DFT results

When rhombohedral K₃NpPu₃Te₈ (space group R-3m) is calculated with DFT-HSE06, the computed band gap is 1.3 eV.
When monoclinic Sr₂YBiO₆ (space group C2/m) is calculated with DFT-HSE06, the computed band gap is 3.7 eV.
We ran DFT-HSE06 on triclinic Nb₂F₁₃ (space group P-1) and found that its computed band gap is 3.0 eV.
We ran DFT-HSE06 on triclinic Sr₆MnIn(BO₃)₆ (space group P-1) and found that its computed band gap is 3.0 eV.
We ran DFT-HSE06 on KNi3(CO3)4 (space group R32) and found that its computed band gap is 0.0 eV.
When orthorhombic RbTlSnS₃ (space group Cmcm) is calculated with DFT-HSE06, the computed band gap is 2.1 eV.
We ran DFT-HSE06 on monoclinic Al₂AmBr₈ (space group P2/c) and found that its computed band gap is 2.6 eV.
We ran DFT-HSE06 on monoclinic Sr₂Mn(OH)₆ (space group P2₁/c) and found that its computed band gap is 3.8 eV.